Computed values

regular Si-Si bond with added 2 F near the interface of SiO2 on Si(001) (model 3), Si side of interface 1, d = 1.6 Å | DFT-r2SCAN (remark: one site in one model; not checked against measurements) | binding energy (positive if bound) relative to 2 separate atoms of interstitial F 8.1 Å into the Si (Fermi level at the VBM of Si): 3.11 eV | binding energy (positive if bound) relative to 2 separate atoms of interstitial F 8.1 Å into the Si (Fermi level at mid-gap of Si): 3.87 eV | binding energy (positive if bound) relative to 2 separate atoms of interstitial F 8.1 Å into the Si (Fermi level at the CBM of Si): 4.23 eV